Calculations on a Zn atom (bonded to 4 O; 3.90 Å from the defect) at interstitial H (charge +1; as a hydroxyl; nearest metals Ga at 2.3 Å, Ga at 2.4 Å, Zn at 2.5 Å, Zn at 2.9 Å and Ga at 3.1 Å) in a-InGaZnO (In:Ga:Zn = 1:3:2) with r2SCAN (remark: such values missed their lab check; a learned potential made the glass; includes a lasting rearrangement of the glass) yield a C_Q(⁶⁷Zn) of -6.3 MHz and an electric field gradient asymmetry parameter of 0.89.
With LAK on r²SCAN geometries, we obtain for a Zn atom (bonded to 4 O; 3.59 Å from the defect) at an O vacancy holding one H (charge -1; as H on metal; the missing O was bonded to 1 Ga and 3 Zn; nearest metals Zn at 1.8 Å, Zn at 1.9 Å, Zn at 1.9 Å, Ga at 2.3 Å and Zn at 3.2 Å) in amorphous gallium zinc oxide with an atomic Ga:Zn ratio of 1:2 (remark: such values missed their lab check; a learned potential made the glass; metals trap two of the electrons, and in HSE06 such forms are almost never as stable as charge +1; the sign means little, as η is near 1) a C_Q(⁶⁷Zn) of 35.1 MHz.
With r2SCAN, we obtain for a Zn atom (bonded to 4 O and 1 H; to 4 O without the defect; 1.93 Å from the defect) at an O vacancy holding one H (charge -1; as H on metal; the missing O was bonded to 1 In and 3 Zn; nearest metals Zn at 1.6 Å, Zn at 1.9 Å, In at 2.1 Å, Zn at 2.5 Å and Zn at 3.1 Å) in amorphous indium zinc oxide with an atomic In:Zn ratio of 1:5 (remark: such values missed their lab check; a learned potential made the glass; it may ionize in a larger cell; metals trap two of the electrons, and in HSE06 such forms are almost never as stable as charge +1; the sign means little, as η is near 1) a C_Q(⁶⁷Zn) of -22.7 MHz and an electric field gradient asymmetry parameter of 0.94.
With r²SCAN with semicore states, we obtain for a Zn atom (bonded to 4 O at 1.89 to 2.05 Å) in amorphous Ga-Zn oxide (Ga:Zn = 2:1) (defect-free, quenched sample 5) (remark: such values missed their lab check; a learned potential made the glass) a C_Q(⁶⁷Zn) of 22.4 MHz.
Calculations on a Zn atom (bonded to 4 O; 3.91 Å from the defect) at an O vacancy holding one H (charge +1; as H on metal; the missing O was bonded to 2 Ga and 1 Zn; nearest metals Ga at 1.8 Å, Zn at 2.0 Å, Ga at 2.8 Å, Ga at 3.5 Å and Ga at 3.6 Å) in amorphous gallium zinc oxide with an atomic Ga:Zn ratio of 1:1 with HSE06 on r²SCAN geometries (remark: such values missed their lab check; a learned potential made the glass; the sign means little, as η is near 1) yield a C_Q(⁶⁷Zn) of -16.8 MHz.
With LAK on r²SCAN geometries, we obtain for a Zn atom (bonded to 4 O; 3.53 Å from the defect) at an O vacancy (charge +2; the missing O was bonded to 2 In and 1 Ga; nearest metals In at 2.3 Å, In at 2.3 Å, Ga at 3.2 Å, Ga at 3.3 Å and Ga at 3.3 Å) in a-InGaZnO (In:Ga:Zn = 1:1:2) (remark: such values missed their lab check; a learned potential made the glass; includes a lasting rearrangement of the glass) a C_Q(⁶⁷Zn) of 28.1 MHz.
With LAK on r²SCAN geometries, we obtain for a Zn atom (bonded to 4 O at 1.97 to 2.14 Å) in amorphous indium zinc oxide with an atomic In:Zn ratio of 1:3 (defect-free, melt-quenched sample 6) (remark: such values missed their lab check; a learned potential made the glass) a C_Q(⁶⁷Zn) of 18.7 MHz.
Calculations on a Zn atom (bonded to 2 O and 1 H; to 3 O without the defect; 1.45 Å from the defect) at an O vacancy holding one H (charge -1; as H on metal; the missing O was bonded to 1 Ga and 3 Zn; nearest metals Zn at 1.5 Å, Ga at 1.7 Å, Zn at 2.0 Å, Zn at 2.3 Å and Ga at 3.4 Å) in a-InGaZnO (In:Ga:Zn = 1:3:6) with LAK on r²SCAN geometries (remark: such values missed their lab check; a learned potential made the glass; metals trap two of the electrons, and in HSE06 such forms are almost never as stable as charge +1) yield a C_Q(⁶⁷Zn) of -11.0 MHz.
With HSE06 on r²SCAN geometries, we obtain for a Zn atom (bonded to 3 O; to 4 O without the defect; 2.29 Å from the defect) at an O vacancy (charge 0; the missing O was bonded to 1 Ga and 3 Zn; nearest metals Zn at 1.2 Å, Ga at 1.9 Å, Zn at 2.3 Å, Zn at 2.6 Å and Zn at 3.6 Å) in a-InGaZnO (In:Ga:Zn = 2:1:2) (remark: such values missed their lab check; a learned potential made the glass) a C_Q(⁶⁷Zn) of 40.0 MHz.
With LAK on r²SCAN geometries, we obtain for a Zn atom (bonded to 4 O; 3.19 Å from the defect) at an O vacancy (charge +2; the missing O was bonded to 3 In and 1 Zn; nearest metals In at 2.2 Å, Zn at 2.2 Å, In at 2.5 Å, In at 2.5 Å and Zn at 3.2 Å) in amorphous indium zinc oxide with an atomic In:Zn ratio of 1:2 (remark: such values missed their lab check; a learned potential made the glass; includes a lasting rearrangement of the glass) a C_Q(⁶⁷Zn) of -19.4 MHz.
Calculations on a Zn atom (bonded to 3 O; to 4 O without the defect; 1.44 Å from the defect) at an O vacancy (charge 0; the missing O was bonded to 2 In and 2 Zn; nearest metals Zn at 1.4 Å, Zn at 1.5 Å, In at 2.4 Å, In at 2.6 Å and Zn at 3.6 Å) in amorphous In-Ga-Zn oxide (In:Ga:Zn = 3:1:1) with HSE06 on r²SCAN geometries (remark: such values missed their lab check; a learned potential made the glass; the sign means little, as η is near 1) yield a C_Q(⁶⁷Zn) of -18.6 MHz.
Calculations on a Zn atom (bonded to 4 O at 1.98 to 2.00 Å) in a-InGaZnO (In:Ga:Zn = 5:1:6) (defect-free, melt-quenched sample 7) with r²SCAN with semicore states (remark: such values missed their lab check; a learned potential made the glass) yield a C_Q(⁶⁷Zn) of -13.2 MHz.
Calculations on a Zn atom (bonded to 4 O; 3.61 Å from the defect) at interstitial H (charge -1; as H on metal; nearest metals Zn at 1.7 Å, Zn at 1.9 Å, Zn at 2.5 Å, Zn at 2.8 Å and Zn at 3.1 Å) in a-InGaZnO (In:Ga:Zn = 2:1:3) with LAK on r²SCAN geometries (remark: such values missed their lab check; a learned potential made the glass; usually not the lowest form at this charge; includes a lasting rearrangement of the glass; the sign means little, as η is near 1) yield a C_Q(⁶⁷Zn) of 23.3 MHz.
With r²SCAN with semicore states, we obtain for a Zn atom (bonded to 4 O at 1.88 to 2.04 Å) in amorphous gallium zinc oxide with an atomic Ga:Zn ratio of 1:5 (defect-free, melt-quenched sample 4) (remark: such values missed their lab check; a learned potential made the glass) a C_Q(⁶⁷Zn) of 24.8 MHz.
With LAK on r²SCAN geometries, we obtain for a Zn atom (bonded to 3 O; 3.97 Å from the defect) at an O vacancy with one H 4.0 Å away (charge +1; as H on metal; the missing O was bonded to 1 In and 2 Zn; the metals nearest to the vacant site are Zn at 1.8 Å, In at 2.2 Å, Zn at 2.3 Å, In at 2.8 Å and Ga at 3.1 Å) in amorphous InGaZnO4 (cooled at 270 K/ps) (remark: such values missed their lab check; a learned potential made the glass; includes a lasting rearrangement of the glass) a C_Q(⁶⁷Zn) of 39.0 MHz.
With r2SCAN, we obtain for a Zn atom (bonded to 4 O; 2.28 Å from the defect) at interstitial H (charge -1; as a hydroxyl; nearest metals Zn at 2.3 Å, Ga at 2.6 Å, In at 2.7 Å, In at 2.7 Å and In at 2.8 Å) in amorphous In-Ga-Zn oxide (In:Ga:Zn = 1:2:1) (remark: such values missed their lab check; a learned potential made the glass; metals trap two of the electrons, and in HSE06 such forms are almost never as stable as charge +1; includes a lasting rearrangement of the glass) a C_Q(⁶⁷Zn) of 16.2 MHz and an electric field gradient asymmetry parameter of 0.42.
With r2SCAN, we obtain for a Zn atom (bonded to 4 O; 2.87 Å from the defect) at interstitial H (charge +1; as a hydroxyl; nearest metals Ga at 2.4 Å, Ga at 2.4 Å, Ga at 2.8 Å, Zn at 2.9 Å and Ga at 3.0 Å) in amorphous In-Ga-Zn oxide (In:Ga:Zn = 1:4:1) (remark: such values missed their lab check; a learned potential made the glass) a C_Q(⁶⁷Zn) of 25.3 MHz and an electric field gradient asymmetry parameter of 0.87.
With r²SCAN with semicore states, we obtain for a Zn atom (bonded to 4 O at 1.91 to 2.03 Å) in amorphous indium zinc oxide with an atomic In:Zn ratio of 2:1 (defect-free, melt-quenched sample 8) (remark: such values missed their lab check; a learned potential made the glass) a C_Q(⁶⁷Zn) of 22.0 MHz.
Calculations on a Zn atom (bonded to 4 O; 3.58 Å from the defect) at an O vacancy (charge 0; the missing O was bonded to 3 In and 1 Ga; nearest metals In at 1.9 Å, In at 2.1 Å, In at 2.3 Å, Ga at 2.9 Å and Zn at 3.3 Å) in a-InGaZnO (In:Ga:Zn = 3:1:2) with r2SCAN (remark: such values missed their lab check; a learned potential made the glass) yield a C_Q(⁶⁷Zn) of 13.0 MHz and an electric field gradient asymmetry parameter of 0.66.
With LAK on r²SCAN geometries, we obtain for a Zn atom (bonded to 4 O; 3.37 Å from the defect) at an O vacancy with one H 2.2 Å away (charge -1; as H on metal; the missing O was bonded to 1 In and 2 Ga; the metals nearest to the vacant site are Ga at 1.0 Å, Ga at 1.8 Å, In at 2.7 Å, In at 3.0 Å and Zn at 3.4 Å) in amorphous In-Ga-Zn oxide (In:Ga:Zn = 2:1:1) (remark: such values missed their lab check; a learned potential made the glass; metals trap two of the electrons, and in HSE06 such forms are almost never as stable as charge +1) a C_Q(⁶⁷Zn) of -11.2 MHz.
With HSE06 on r²SCAN geometries, we obtain for a Zn atom (neighbours O at 1.94, 1.94, 1.96 and 2.17 Å; nearest metal In at 2.97 Å; 2.18 Å from the defect) at an O vacancy (charge +2; the missing O was bonded to 2 In and 2 Zn; nearest metals Zn at 2.2 Å, In at 2.3 Å, In at 2.5 Å, Zn at 2.5 Å and In at 3.4 Å) in a-InGaZnO (In:Ga:Zn = 10:1:1) (remark: such values missed their lab check; a learned potential made the glass) a C_Q(⁶⁷Zn) of 33.2 MHz and an electric field gradient asymmetry parameter of 0.58.
Calculations on a Zn atom (bonded to 4 O at 1.96 to 2.10 Å) in a-InGaZnO (In:Ga:Zn = 1:1:4) (defect-free, melt-quenched sample 5) with r²SCAN with semicore states (remark: such values missed their lab check; a learned potential made the glass) yield a C_Q(⁶⁷Zn) of 24.8 MHz.
With LAK on r²SCAN geometries, we obtain for a Zn atom (bonded to 4 O; 3.67 Å from the defect) at an O vacancy holding two H (charge +2; as one H on metal and a hydroxyl; the missing O was bonded to 2 In, 1 Ga and 1 Zn; nearest metals In at 2.2 Å, Zn at 2.2 Å, In at 2.3 Å, Ga at 2.3 Å and In at 3.4 Å) in a-InGaZnO (In:Ga:Zn = 5:1:3) (remark: such values missed their lab check; a learned potential made the glass) a C_Q(⁶⁷Zn) of -28.3 MHz.
With LAK on r²SCAN geometries, we obtain for a Zn atom (bonded to 4 O; 3.63 Å from the defect) at an O vacancy holding one H (charge +1; as H on metal; the missing O was bonded to 1 In and 2 Zn; nearest metals Zn at 1.7 Å, Zn at 1.9 Å, In at 2.2 Å, Zn at 3.3 Å and Zn at 3.5 Å) in amorphous indium zinc oxide with an atomic In:Zn ratio of 1:1 (remark: such values missed their lab check; a learned potential made the glass) a C_Q(⁶⁷Zn) of -15.2 MHz.
With LAK on r²SCAN geometries, we obtain for a Zn atom (bonded to 4 O; 3.41 Å from the defect) at an O vacancy holding one H (charge +1; as H on metal; the missing O was bonded to 4 In; nearest metals In at 2.0 Å, In at 2.4 Å, In at 2.4 Å, In at 2.9 Å and In at 3.4 Å) in amorphous indium zinc oxide with an atomic In:Zn ratio of 5:1 (remark: such values missed their lab check; a learned potential made the glass) a C_Q(⁶⁷Zn) of 15.4 MHz.
With LAK on r²SCAN geometries, we obtain for a Zn atom (bonded to 4 O at 1.97 to 2.09 Å) in amorphous gallium zinc oxide with an atomic Ga:Zn ratio of 5:1 (defect-free, melt-quenched sample 8) (remark: such values missed their lab check; a learned potential made the glass) a C_Q(⁶⁷Zn) of 23.7 MHz.